Computed values

compound	space group	method	bulk modulus [GPa]
Zn₂CuMgSe₄	#121	GGA-PBEsol	62